Calculated properties

## La2YLuO6 (Pm), -1.5% [100] uniaxial strain
PBE results
largest Lu–ligand distance in the first coordination shell: 2.359 angstrom
average strain perpendicular to the loading direction: 0.392 %